DFT results

| Crystal | Symmetry | Case | Theory | Remark | Result |
|---|---|---|---|---|---|
| cubic Ni$_2$InSn | Fm-3m | -2% biaxial strain in the (001) plane | PET-OMat-S (machine-learned potential) | - | energy relative to the unstrained structure 3.423 meV per atom; average in-plane normal stress (+ tensile, − compressive) -1.740 GPa |
| tetragonal MgCu$_2$ | I4/mmm | +3% uniaxial strain along [100], other dimensions held | PBE+D3(BJ) | doubtful | energy relative to the unstrained structure 3.224 meV per atom |
| RbCaInP2 | P-4m2 | -2.4% biaxial strain in the (001) plane | PBEsol+D3(BJ) | - | energy relative to the unstrained structure 8.963 meV per atom; average in-plane normal stress (+ tensile, − compressive) -1.867 GPa |
| orthorhombic BaTiO$_2$S | Pmm2 | -0.8% biaxial strain in the (010) plane | DFT (PBE) | - | energy relative to the unstrained structure 1.297 meV per atom; average in-plane normal stress (+ tensile, − compressive) -1.307 GPa |
| rhombohedral yttrium orthoaluminate | R32 | -1% biaxial strain in the (0001) plane | r2SCAN meta-GGA | - | energy relative to the unstrained structure 2.810 meV per atom; average in-plane normal stress (+ tensile, − compressive) -3.759 GPa |
| AsP | - | sheet, -1.5% biaxial strain in its plane | PET-OMat-S (machine-learned potential) | - | energy relative to the unstrained structure 3.860 meV per atom; average in-plane stress σ$_{2D}$ (+ tensile, − compressive) -1.043 N/m |
| tetragonal NaAgSe | P4/nmm | +0.75% biaxial strain in the (001) plane | PBE+D3(BJ) | - | energy relative to the unstrained structure 0.470 meV per atom; average in-plane normal stress (+ tensile, − compressive) 0.501 GPa |
| rhombohedral alumina | R3m | -3% biaxial strain in the (0001) plane | PET-OMAD-S (machine-learned potential) | - | energy relative to the unstrained structure 32.41 meV per atom; average in-plane normal stress (+ tensile, − compressive) -20.19 GPa |
| wurtzite aluminum nitride | - | +1% uniaxial strain along [0001] | MEAM (force field) | - | energy relative to the unstrained structure 0.791 meV per atom; uniaxial stress (tension positive) 2.464 GPa |
| rhombohedral trinickel diselenide | R32 | -0.5% biaxial strain in the (0001) plane | CHGNet 0.3.0 (machine-learned potential) | - | energy relative to the unstrained structure 0.329 meV per atom; average in-plane normal stress (+ tensile, − compressive) -0.689 GPa |
| orthorhombic Ti$_3$Al$_5$ | Pmmm | -1% uniaxial strain along [100] | EAM (force field) | - | energy relative to the unstrained structure 0.610 meV per atom; uniaxial stress (tension positive) -1.173 GPa |
| Al2GaInO6 | Cm, No. 8 | [001], [010] shear strain component = +2.25% | DFT (PBEsol) | - | energy relative to the unstrained structure 0.574 meV per atom; shearing stress (τ) 0.753 GPa |
| monoclinic HfPtSe$_4$ | P2/m | -1.6% biaxial strain in the (100) plane | PBE+D3(BJ) | - | energy relative to the unstrained structure 4.351 meV per atom; average in-plane normal stress (+ tensile, − compressive) -1.832 GPa |
| orthorhombic PtPdSi$_2$ | Pmn2$_1$ | -3% biaxial strain in the (001) plane, other dimensions held | SevenNet-0 (machine-learned potential) | - | energy relative to the unstrained structure 27.71 meV per atom; average in-plane normal stress (+ tensile, − compressive) -10.33 GPa |
| CuAu-ordered Ga$_2$SbAs | P-4m2 | +2.25% shear strain between [110] and [001] | PET-MAD-S 1.6 (machine-learned potential) | - | energy relative to the unstrained structure 1.769 meV per atom; shearing stress (τ) 1.000 GPa |
| B2 MgAg | - | +3% biaxial strain in the (001) plane | EAM (force field) | - | energy relative to the unstrained structure -0.027 meV per atom; average in-plane normal stress (+ tensile, − compressive) 0.162 GPa |
| monoclinic Mg$_2$CdHgTe$_4$ | Cm | +1% biaxial strain in the (010) plane | PET-OMat-S (machine-learned potential) | - | energy relative to the unstrained structure 1.196 meV per atom; average in-plane normal stress (+ tensile, − compressive) 0.544 GPa |
| tetragonal Ba$_2$GaTaO$_6$ | P4/mmm | +1.2% biaxial strain in the (100) plane | r2SCAN meta-GGA | - | energy relative to the unstrained structure 3.499 meV per atom; average in-plane normal stress (+ tensile, − compressive) 3.431 GPa |
| orthorhombic Fe$_2$Co$_2$PdNi$_3$ | Pmm2 | +3% biaxial strain in the (001) plane | EAM (force field) | - | energy relative to the unstrained structure 5.799 meV per atom; average in-plane normal stress (+ tensile, − compressive) 1.948 GPa |
| Pb2HfTiO6 | Pmm2 | -0.8% biaxial strain in the (001) plane | MACE-MPA-0 (machine-learned potential) | - | energy relative to the unstrained structure 1.000 meV per atom; average in-plane normal stress (+ tensile, − compressive) -1.356 GPa |
| beta-Si3N4 | P63/m | +1% uniaxial strain along [0001] | r2SCAN meta-GGA | - | energy relative to the unstrained structure 1.662 meV per atom; uniaxial stress (tension positive) 5.223 GPa |
| hexagonal tungsten disulfide | P6$_3$/mmc | -3% biaxial strain in the (0001) plane, other dimensions held | GFN1-xTB (tight binding) | - | energy relative to the unstrained structure 24.99 meV per atom; average in-plane normal stress (+ tensile, − compressive) -8.281 GPa |
| rutile-type zinc fluoride | - | +2.4% biaxial strain in the (001) plane, other dimensions held | PET-OMAD-S (machine-learned potential) | - | energy relative to the unstrained structure 8.224 meV per atom; average in-plane normal stress (+ tensile, − compressive) 4.365 GPa |
| monoclinic In$_2$GaAl$_3$P$_6$ | Cm | -2% uniaxial strain along [010] | PET-OMat-S (machine-learned potential) | - | energy relative to the unstrained structure 3.131 meV per atom; uniaxial stress (tension positive) -2.230 GPa |
| BaMnGe | P4/nmm | -2.4% biaxial strain in the (001) plane, other dimensions held | CHGNet 0.3.0 (machine-learned potential) | - | energy relative to the unstrained structure 5.404 meV per atom; average in-plane normal stress (+ tensile, − compressive) -0.991 GPa |
| trigonal Sn$_5$Ge$_3$Si$_4$ | P3m1 | -4.5% uniaxial strain along [1-100], other dimensions held | GFN1-xTB (tight binding) | - | energy relative to the unstrained structure 14.62 meV per atom; uniaxial stress (tension positive) -3.819 GPa |
| monoclinic InGaAs$_2$ | Cm | -1% biaxial strain in the (001) plane | PET-MAD-S 1.6 (machine-learned potential) | - | energy relative to the unstrained structure 1.932 meV per atom; average in-plane normal stress (+ tensile, − compressive) -1.225 GPa |
| hexagonal WMoCo$_6$ | P-6m2 | +1.8% shear strain between [1-100] and [0001] | EAM (force field) | - | energy relative to the unstrained structure 0.223 meV per atom; shearing stress (τ) 0.369 GPa |
| dhcp palladium | - | +3% biaxial strain in the (0001) plane, other dimensions held | MEAM (force field) | - | energy relative to the unstrained structure 31.92 meV per atom; average in-plane normal stress (+ tensile, − compressive) 10.47 GPa |
| MgZnO2 | P3m1 | +2.4% biaxial strain in the (0001) plane | PET-OMAD-S (machine-learned potential) | - | energy relative to the unstrained structure 7.668 meV per atom; average in-plane normal stress (+ tensile, − compressive) 4.013 GPa |
| CdZnSe2 | P3m1 | +4.5% shear strain between [1-100] and [0001] | CHGNet 0.3.0 (machine-learned potential) | - | energy relative to the unstrained structure 0.351 meV per atom; shearing stress (τ) 0.173 GPa |
| trigonal K$_2$PtC$_2$ | P-3m1 | -1% biaxial strain in the (0001) plane | PBE0 | doubtful: it includes the strain energy of another functional's geometry | energy relative to the unstrained structure 0.794 meV per atom |